Computed values

Q: What does LMBJ give for CsLi2P (R-3m)?
A: The electron effective mass m* is 0.38 m₀.

Task: estimate the hybrid DFT (HSE06) result for Pd₄CuIn₃ (P4/mmm, #123) (remark: doubtful: it includes the strain energy of another functional's geometry).
Answer: ΔH_f -0.6 eV atom⁻¹